DFT results

DFT-PBEsol run on H:Si(001)-2×1, band of the scissor of BH2 bonded to two Si (one mode per cell) at the reacting site after the step BH3(g) + H* → BH2* + H2(g) (at a surface Si atom), 2.4 nm² surface cell (remark: the product may have lower forms) finished: band position (harmonic approximation) = 1010 cm⁻¹
hybrid DFT (HSE06) run on 4H-carborundum [P6₃mc], arsenic-on-carbon substitution, Wyckoff 2b site, 4-fold coordinated by Si, mean neighbour distance 1.88 Å (remark: a less sure level; may be too deep; the host's gap may be too narrow; this method missed its lab check) finished: trap level E_t − E_v (+1/0) = 2.96 eV, trap depth E_c − E_t (+1/0) = 0.18 eV; vs expt.: SiC (4H, P63mc): defect level below the conduction band 66.8 meV, or 0.0668 eV (for As, donor, hexagonal site), defect level below the conduction band 127 meV (for As, donor, cubic site)
RPBE on rescaled rev-vdW-DF2 geometries run on one As atom filling a single Ti vacancy 1.0 Å beneath the Si-terminated (111) facet of TiSi₂ (C54), indexed with a < b < c, As off-site after relaxation (remark: the same calculation in rev-vdW-DF2 missed its lab check on pure metals; the clean surface is partly reconstructed) finished: substitution energy of As for Ti (As referenced to gas-phase AsH₃ minus 3/2 H₂, Ti to solid Ti) = 1.53 eV, segregation energy relative to the equivalent site 4.7 Å below the surface (negative if this site is favored) = -2.32 eV
scalar-relativistic CCSD(T) run on free pair of neutral magnesium and hafnium atoms, lowest potential curve found, separated-atom asymptote set to zero (remark: not checked against measurements; lacks spin-orbit coupling, which matters here) finished: potential energy of interaction with the atoms 1.5 Å apart = 16.31 eV, potential energy of interaction with the atoms 1.6 Å apart = 11.68 eV, potential energy of interaction with the atoms 1.8 Å apart = 6.586 eV, potential energy of interaction with the atoms 2 Å apart = 3.725 eV, potential energy of interaction with the atoms 2.2 Å apart = 1.788 eV, potential energy of interaction with the atoms 2.8 Å apart = -0.151 eV
hybrid DFT (HSE06) run on wurtzite zinc monoxide [P6₃mc], selenium-on-oxygen substitution, charge +1, spin 1/2, about C1 symmetry, nucleus: O with 4 Zn at 1.95 to 1.99 Å, 3.27 Å from the atom with the most spin finished: PAW-sphere p spin population of the atom = 0.058 electrons
scalar-relativistic r²SCAN run on an isolated pair of neutral Si and Pt atoms, lowest electronic state found, relative to the separate atoms (remark: not checked against measurements) finished: potential energy of interaction with the atoms 0.25 Å apart = 10163.6 eV, potential energy of interaction with the atoms 0.3 Å apart = 6501.3 eV, potential energy of interaction with the atoms 0.35 Å apart = 4369.8 eV, potential energy of interaction with the atoms 0.4 Å apart = 3041.7 eV, potential energy of interaction with the atoms 0.45 Å apart = 2161.1 eV, potential energy of interaction with the atoms 0.5 Å apart = 1561.5 eV
a collision-limit estimate on PBE0-D3(BJ) with Lindemann falloff run on gas-phase reaction MoO2Br → MoO2 + Br (remark: not checked against measurements) finished: upper-limit log10 k (k in s⁻¹) at 300 °C with 100 Pa of N₂ as bath gas = -21.4
B2GP-PLYP-D3(BJ)//ωB97X-D3(BJ) run on gas-phase dissociative ionization e⁻ + IrCp(CO)(NMe3) → Ir(CO)(NMe3) + Cp⁺ + 2 e⁻ (remark: not checked against measurements) finished: thermochemical reaction threshold ΔE(0 K) = 11.37 eV